DFT results

| Crystal | Space group | System | Theory | Lattice thermal conductivity κL in the a direction [W/(m·K)] | LTC along the b-axis [W/(m·K)] | Lattice part of the thermal conductivity along c [W/(m·K)] |
|---|---|---|---|---|---|---|
| hexagonal Zn₂Cr₃O₈ | #186 | 300 K | r²SCAN+U | 8.8 | 8.8 | 5.8 |